Calculated properties

amorphous InGaZnO₄ (a-InGaZnO₄), O atom (bonded to 3 In and 1 Ga at 1.96 to 2.28 Å), defect-free, quenched sample 4; r²SCAN with semicore states (remark: such values missed their lab check; a learned potential made the glass; the sign means little, as η is near 1); nuclear quadrupole coupling constant C_Q of ¹⁷O -1.70 MHz
SiO₂(101) surface (α-cristobalite) bearing 4.9 OH/nm² as single silanols, reaction O-SiMe3* + InMe3 → O-InMe2* + SiMe4 (inhibitor's displacement; following O-H* + SiMe3(NMe2) → O-SiMe3* + HNMe2; the grafted Si is bonded to one O of the surface), 1.63 nm² cell; ωB97M-V//r²SCAN+rVV10 (remark: not checked against measurements); forward reaction barrier from the adsorbed state 2.29 eV; E_TS relative to separated reactants 1.35 eV; barrier for the back reaction of the adsorbed products 2.08 eV; overall energy barrier including desorption (largest rise from any state to a later one) 2.29 eV